Computed values

Calculations on scandium oxide (#12) (at the lattice parameters of Ga2O3) with DFT (PBE) yield a mean distance to the nearest neighbour of 2.014 Å and a mean distance from the Sc site to its first shell of neighbours of 2.081 Å.